AlPSe3 [C2/m] | r2SCAN+D3(BJ) | theoretical band gap: 0.91 eV
Ru2NiAl3 [P-3m1], +1.5% biaxial strain in the (0001) plane | rSCAN | theoretical band gap: 0.00 eV
CuZn3Te4 [P-43m], +1% biaxial strain in the (110) plane | HSE06 | theoretical band gap: 0.00 eV
ordered Sc₀.₂Ga₀.₈N [I4̄m2], lattice parameters set to ScAl₄N₅ values | PBEsol | theoretical band gap: 2.10 eV